Simulation summary

DFT (r2SCAN) run on Al₇BN₈ (Cm), As(Al), alloy with ordered site occupancy, 4b crystallographic site with 4 adjacent nitrogen atoms, 1.90 Å away on average finished: r_min(As–N), charge state q = +2 = 1.74 Å, As displacement from the ideal lattice site, charge state +2 = 0.11 Å, r_min(As–N), charge state q = 0 = 1.92 Å, As displacement from the ideal lattice site, charge state 0 = 0.30 Å, r_min(As–N), charge state q = -2 = 2.04 Å, As displacement from the ideal lattice site, charge state -2 = 0.52 Å
DFT (r2SCAN) run on wurtzite AlN (P63mc), As on N's site (remark: this charge state isn't settled) finished: r_min(As–N), charge state q = +3 = 2.00 Å, As displacement from the ideal lattice site, charge state +3 = 0.52 Å